Formula, Space group, Case, Functional, H adsorption energy (RPBE) [eV]
Ca3In3Ni2, C2/m, "(001) surface plane, slab: large", RPBE, -0.449